intermetallic La5Ni2Al3 (Cmcm, No. 63), r2SCAN-relaxed structure, b < c < a; hybrid DFT (HSE06); ⟨vF⟩ 2.53 ×10⁵ m/s
CoSi (P213), V on Co's site; r2SCAN + defect scattering theory (remark: not checked against measurements; only the initial slope, as a whole at.% may add far less; may not be converged with the cell's size; it's magnetic in only some functionals); dilute-limit defect resistivity per at.% 1500 μΩ cm per at.%
the aqueous conversion of [Co(C2H4O7P2)(H2O)4]²⁻ (octahedral, quartet, ligand bound by 2 phosphoryl O, protonated at alcohol O) to [Co(C2H4O7P2)(H2O)3]²⁻ (trigonal bipyramidal, quartet, ligand bound by 2 phosphoryl O, protonated at alcohol O), balanced by liquid water; ligand, in any protonation state: 1-hydroxyethane-1,1-diphosphonate; PBE0-D3(BJ)/SMD//B3LYP-D4 with no outer waters (remark: not checked against measurements); ΔG°(25 °C) 8.5 kJ mol⁻¹
formation of GaF(OH)2(H2O) and Ga(OH)3(H2O) from HF and Ga(OH)2(OGa(OH)2(H2O))(H2O) in aqueous solution, purely implicit solvation in pure water, undissociated molecules at 1 M; LC-ωPBE-D3(BJ)/SMD//B3LYP-D4 (remark: checked against only a few measurements; the continuum hydrates HF too weakly); G(products) − G(reactants) at 25 °C -1.1 kJ mol⁻¹
wurtzite AlN with Si replacing Al at the 180° domain wall on (11-20), armchair polarity-inversion boundary, defect charge +1, one per 107 Å² of interface, migration without kinks or bulging; r2SCAN on r2SCAN+rVV10 geometries (remark: not checked against measurements); domain-wall motion barrier without the defect, for the same wall area 2.048 eV
SiO2 on relaxed Si0.5Ge0.5(001), O atom (bonded to 2 Si at 1.60 to 1.63 Å with an angle of 135°; 3.4 Å from the defect's centre; 1.6 Å into the amorphous SiO2 from the interface) at a Ge dangling bond (backed by two Si and one Ge) (charge 0; spin moment 1 μB; 0.5 Å into the Si0.5Ge0.5 from the interface) in a stack; hybrid DFT (HSE06) (remark: one small model of the interface; the alloy is an ordered stand-in); ground-state intrinsic atomic orbital (IAO) charge on the oxygen atom -0.91 e
rearranged configuration of F-bearing a-Al2O3 after F-for-O substitution (2.7 O nm⁻², 2 F per O), periodic surface cell, 1.11 nm² in area; r2SCAN+rVV10 (remark: one patch of a glass that a learned potential made); ⟨q_Bader⟩ before modification, surface Al sites taking up 1 added F 2.59 e; ⟨q_Bader⟩ after modification, surface Al coordinated by 1 added F 2.61 e; mean bond distance ⟨r⟩ before surface treatment for the surviving backbonds to F and O of a surface Al atom to which the treatment attaches 1 new F 1.844 Å; post-modification mean length of intact back-bonds to F and O at surface Al sites with 1 added F 1.859 Å
NH2 adsorbate layer on the mixed Si–Ti termination of C54 TiSi2(131) (axis convention a < b < c), slab area 1.11 × 10⁻¹⁴ cm² per cell; optB88-vdW//rev-vdW-DF2 (remark: not checked against measurements; lies above a mixture of thinner and denser layers in rev-vdW-DF2); average formation energy per adsorbate with respect to NH3 and H2 gases, 12.7 adsorbates/nm² -0.41 eV
homogeneous gas reaction in which RuOF4 and BH3 swap ligands to yield RuH(O)F3 and BH2F; ωB97X-D3(BJ); B-F bond length in the second product (bond formed by the reaction) 1.32 Å; Mayer bond order of the new B-F bond in the second product 1.21; q_Hirshfeld(B) in product 2 0.26 e
unsupported (101) nanosheet comprising 5 cationic layers of t-HfO2 (P42/nmc), indexed with a = 3.6 Å, b = 3.6 Å, c = 5.2 Å, coverage of 1 HF per 45 Å² on each surface; r2SCAN+rVV10 (remark: not checked against measurements); mean Bader charge of the cations in cation layer 1, counted inward from the surface and averaged over the two faces 2.67 e; mean Bader charge of the cations in cation layer 2, counted inward from the surface and averaged over the two faces 2.68 e; mean Bader charge of the cations in cation layer 3, counted inward from the surface and averaged over the two faces 2.68 e
intermetallic NiAl (Pm-3m, No. 221), defect complex of Ti_Al with off-centre C_Ni, CsCl structure, 108-atom host supercell, relaxed distance 4.54 Å, ideal site distance 4.75 Å, no common host neighbors, C with 1 Ni and 4 Al neighbors; DFT (r2SCAN); nearest C–Ni separation 1.95 Å; displacement of C from the ideal lattice site 1.14 Å
PtSn4-type IrSn4, r2SCAN-relaxed structure, c < a < b; DFT (r2SCAN); ⟨vF⟩ 7.68 ×10⁵ m/s
tantalum carbide (TaC) (Fm-3m, No. 225), Ni at the Ta position (NiTa), chemical-potential range limited by precipitation of the pure elements or by vacancies forming spontaneously, without other compounds as competing phases; PBEsol on r2SCAN geometries (remark: not checked against measurements); solution energy of Ni under Ta-rich conditions, relative to bulk Ni 2.87 eV; solution energy of Ni under C-rich conditions, relative to bulk Ni 2.44 eV
wurtzite GaN (P6_3mc, No. 186), Fe at the Ga position (FeGa), charge -1, spin 2, about Cs symmetry, nucleus: Fe with 4 N at 2.03 to 2.06 Å, part of the defect and with the most spin; DD-PBE0 on HSE06 geometries (remark: transition-metal guests' couplings missed their lab check; the orbital term is left out, and may be large); ⁵⁷Fe Fermi contact coupling -13.8 MHz; anisotropic ⁵⁷Fe hyperfine coupling constant b (A∥ = a + 2b) 5.69 MHz
melt-quenched amorphous InGaZnO4 (quench rate 270 K/ps), O atom (bonded to 2 In and 1 Ga at 1.84 to 2.08 Å), quenched structure 7, no defects; r2SCAN with semicore states (remark: such values missed their lab check; a learned potential made the glass); ¹⁷O quadrupolar coupling constant C_Q 5.35 MHz
model SiOCH: methylated a-SiO2, 2.8 Si-CH3 nm⁻², 1.4 OH nm⁻², (diethylamino)trimethylsilane adsorbed, 1.45 nm² of surface per supercell; HSE06-D3(BJ)//r2SCAN+rVV10 (remark: not checked against measurements; one patch of a glass that a learned potential made; the slab may have a lower form); adsorption energy for molecular (undissociated) adsorption, negative if favourable -0.93 eV
the reaction CH3CHCH2* → CH2CHCH2* + H* on Cu(111); rev-vdW-DF2 (remark: not checked against measurements); ΔrE for separately adsorbed species 0.34 eV
gaseous TiH2F2, name: difluorodihydridotitanium; binary-encounter-Bethe (BEB) theory on Hartree-Fock orbitals with an ωB97M-V threshold (remark: not checked against measurements; Hartree-Fock's electronic state may differ from DFT's); σ_ion (total, electron impact, 200 eV) 5.00 Å²; σ_ion (total, electron impact, 500 eV) 3.23 Å²; σ_ion (total, electron impact, 1000 eV) 2.04 Å²
gas-phase reaction V(SMe)4 → V(SMe)3 + SMe; a collision-limit estimate on ωB97M(2)//PBE0-D3(BJ) (remark: not checked against measurements); upper-limit estimate of log10(k∞ / s⁻¹) at T = 200 °C -12.7; upper-limit estimate of log10(k∞ / s⁻¹) at T = 300 °C -7.1; upper-limit estimate of log10(k∞ / s⁻¹) at T = 400 °C -3.1
electron-impact cracking of SbOCl gas to SbCl⁺ + O + 2e⁻; B2GP-PLYP-D3(BJ)//ωB97X-D3(BJ) (remark: not checked against measurements); thermodynamic threshold energy at 0 K 12.87 eV
the gas-phase ion-pair formation e⁻ + Ga(GeH3)Cl2 → Ga(GeH3)Cl⁺ (rearranged) + Cl⁻ + e⁻; B2GP-PLYP-D3(BJ)//ωB97X-D3(BJ) (remark: not checked against measurements); thermodynamic threshold energy at 0 K 7.03 eV
the reaction Mo(cyclo[CCHCHCHCHCH])(C6H6)* → Mo(C6H6)* + cyclo[CCHCHCHCHCH]* on Mo(110); rev-vdW-DF2 (remark: this method puts whole depositions too far uphill); ΔrE for separately adsorbed species 0.30 eV
GaAs (F-43m) with Se on 6.25% of the As sites (1.4×10²¹ cm⁻³), periodic array of neutral dopants, at the undoped r2SCAN lattice, no spin-orbit coupling; TASK on r2SCAN geometries (remark: the same calculation in HSE06 missed its lab check); absorption-edge blueshift of the pristine host in the rigid-band approximation (RBA) at equivalent electron doping 0.910 eV; rigid-band electron optical effective mass of the undoped host at equal carrier density 0.239 m₀; bare plasma frequency ωp of the pristine host under rigid-band n-type doping to the same carrier density 2.82 eV
gaseous CoS, name: cobalt monosulfide; PBE0-D3(BJ)//ωB97X-D3(BJ) (remark: not checked against measurements); ionization energy without geometry relaxation 8.31 eV; IP_ad 8.30 eV; vertical electron affinity (VEA) 1.62 eV